formula & system & method & remark & log₁₀ of the equilibrium fractional surface coverage of the undissociated molecule at 400 °C, reactions excluded \\
\hline
amorphous WO$_{3}$ with 4.1 OH/nm² (model of the native oxide on W) & MoCl5 adsorbed on a full inhibitor layer of trimethoxy(propyl)silane (bound by Si(nPr)(OMe)3 + H* → SiC5H13O2* + CH4O; 2.0 per nm²), 1.46 nm² cell, gas at 10 Pa & transition-state theory on r²SCAN+rVV10 & not checked against measurements; one patch of a glass that a learned potential made; with estimated vibrations & -9.4 \\